Calculated properties

We ran HSE06 on GeSiO4 [P21] (-2.4% biaxial strain in the (100) plane) and found that its theoretical smallest direct gap is 5.766 eV.
When CaSO4 [F-43m] is calculated with r2SCAN, the effective mass of electrons is 0.71 mₑ.